Ru deposition on an Ru(0001) substrate by thermal ALD with sequential exposures to Ru(CH2CHCHCH2)(CO)3 and then O2, doses: 10 Pa for 2 s then 100 Pa for 10 s, with 5 s purges; a mean-field microkinetic model on optB88-vdW//rev-vdW-DF2 (worse than guessing on published processes) (remark: this model missed its lab check; the precursor already loosens a ligand as it lands; the model has no sink for the precursor's carbon, so any that stays limits growth; no growth of Ru, with solid RuO2 favoured; that may be false, as this functional puts deposition too far uphill); net Ru growth per cycle (200 °C): 0.00 atoms/nm²